{"compound": "CoHf6Sb2", "space_group": "#189", "method": "r2SCAN", "electrons per atom (filled shells, Sb 5p)": 3.6, "band centre from the Fermi level (filled shells, Sb 5p) [eV]": -3.94}